DFT results

Calculations on NaRhF₆ [R-3] with r2SCAN+rVV10 yield a ΔH_f of -2.01 eV/atom.
With GGA-PBEsol, we obtain for Ti₂Ag₃ [C2/m] (remark: without LO-TO splitting) a highest phonon wavenumber at q = 0 (without LO–TO splitting) of 223 cm⁻¹.
Calculations on Mg₂LaTaO₆ [P2₁/c] with GGA-PBEsol yield a softest optical mode frequency at q = 0 (negative if unstable) of -61.16 cm⁻¹, a ⟨ε_∞⟩ of 4.525 and a polarization-averaged long-wavelength refractive index of 2.127.
Calculations on GaAlS2Se [Cm] (+1.2% uniaxial strain along [010]) with PET-OMAD-S (machine-learned potential) yield a volume per atom of 22.6 Å^3/atom.